DFT results

We ran rev-vdW-DF2//r²SCAN+rVV10 on the reaction Co(CO)3(NO) → Co(CO)3* + NO* at a full inhibitor layer of butanethiol (bound by BuSH → C4H9S* + ½ H2; 6.1 per nm²), less one molecule per cell, on bare Cu(111) surface (1.48 nm² surface unit cell) (remark: not checked against measurements) and found that its energy change of reaction from isolated reactants to adsorbed products is 1.34 eV. We ran optB88-vdW//r²SCAN+rVV10 on the reaction [C4H9S]* + AlEt3 → Et* + [C4H9S]AlEt2 (AlEt3 = triethylaluminium) at a full inhibitor layer of butanethiol (bound by BuSH → C4H9S* + ½ H2; 5.7 per nm²), less one molecule per cell, on bare Ru(0001) surface (1.57 nm² surface unit cell) (remark: not checked against measurements) and found that its energy change of reaction from isolated reactants to adsorbed products is 0.47 eV and its E(separated products) − E(separated reactants) is 1.34 eV. When the reaction Ru(acac)2(CO)2 → Ru(acac)(CO)2* + acac* (Ru(acac)2(CO)2 = bis(acetylacetonato)dicarbonylruthenium) on pristine (100) surface of TiN (1.78 nm² surface unit cell) is calculated with optB88-vdW//r²SCAN+rVV10 (remark: not checked against measurements), the energy change of reaction from isolated reactants to adsorbed products is -3.97 eV. When the reaction HfCl4 → HfCl3* + Cl* at a full inhibitor layer of butyltrihydroxysilane (bound by Si(nBu)(OH)3 + OH* → SiC4H11O3* + H2O; 4.2 per nm²), less one molecule per cell, on a-HfO₂ (6.7 OH/nm²) (1.19 nm² surface unit cell) is calculated with r²SCAN+rVV10 (remark: not checked against measurements; one patch of a glass that a learned potential made; other bonds change too; the inhibitors move aside, over an unknown barrier; the reference layer relaxed to a lower form), the energy change of reaction from isolated reactants to adsorbed products is -1.64 eV. When the reaction Mo(PhEt)2 → Mo(PhEt)* + PhEt (Mo(PhEt)2 = bis(ethylbenzene)molybdenum) on α-cristobalite SiO2(101) with 4.9 Cl per nm² (1.63 nm² cell) is calculated with optB88-vdW//r²SCAN+rVV10 (remark: not checked against measurements), the E(separated products) − E(separated reactants) is 2.00 eV. We ran rev-vdW-DF2//r²SCAN+rVV10 on the reaction Mo(cht)(CO)3 → Mo(cht)(CO)2* + CO* (Mo(cht)(CO)3 = tricarbonyl(cycloheptatriene)molybdenum) at a full inhibitor layer of ethanol (bound by EtOH → C2H5O* + ½ H2; 6.7 per nm²), less one molecule per cell, on bare W(110) (1.48 nm² cell) (remark: not checked against measurements; the reference layer relaxed to a lower form) and found that its energy change of reaction from isolated reactants to adsorbed products is -0.34 eV. We ran rev-vdW-DF2//r²SCAN+rVV10 on the reaction N-H* + MoO2Cl2 → N-MoO2Cl* + HCl at a full inhibitor layer of octylphosphonic acid (bound by OctPO3H2 + NH2* → PC8H18O3* + NH3; 4.3 per nm²), less one molecule per cell, on a-Si₃N₄ with an areal density of 4.3 per nm² for NH₂ and 4.3 per nm² for NH (1.16 nm² surface unit cell) (remark: not checked against measurements; its edge-sharing tetrahedra may be unusually reactive; one patch of a glass that a learned potential made; the reference layer relaxed to a lower form; the slab has a lower form) and found that its energy change of reaction from isolated reactants to adsorbed products is 0.39 eV. When the reaction Ta(NtBu)(NMe2)3 → C10H26N4Ta* + H* (by C-H scission; Ta(NtBu)(NMe2)3 = (tert-butylimido)tris(dimethylamido)tantalum) at a full inhibitor layer of (dimethylamino)trimethylsilane (bound by SiMe3(NMe2) → SiC5H14N* + ½ H2; 2.0 per nm²) on bare Mo(110) (1.54 nm² cell) is calculated with r²SCAN+rVV10 (remark: not checked against measurements; a product has no bond to the surface, and might desorb), the energy change of reaction from isolated reactants to adsorbed products is 0.06 eV. We ran r²SCAN+rVV10 on the reaction MoO2(acac)* + H2 → (MoO2(acac)·H2)* (with its H-H bond parted) on amorphous WO3 with 4.1 OH per nm² (a model of tungsten's native oxide), carrying the product of MoO2(acac)2 → MoO2(acac)* + acac* (1.46 nm² cell) (remark: not checked against measurements; one patch of a glass that a learned potential made; other bonds change too; the path was followed in a higher electronic state; the precursor's own reaction is doubtful) and found that its energy change of reaction from isolated reactants to adsorbed products is -0.46 eV. We ran r²SCAN+rVV10 on the reaction O-H* + MoO2Cl2 → O-MoO2Cl* + HCl at a full inhibitor layer of pyridine (bound by pyridine → C5H4N* + H*; 2.0 per nm²) on amorphous MoO₃ surface bearing 4.1 OH groups per square nanometer, a model of the native oxide on Mo metal (1.46 nm² surface unit cell) (remark: not checked against measurements; a structure isn't fully relaxed; one patch of a glass that a learned potential made) and found that its E(separated products) − E(separated reactants) is -0.39 eV.